First-principles data

We ran optB88-vdW on MoS<sub>4</sub>Ta in P-6m2, no. 187 and found that its density of electronic states g(E) within roughly 0.4 eV on either side of the Fermi level is 0.336 states/eV per atom.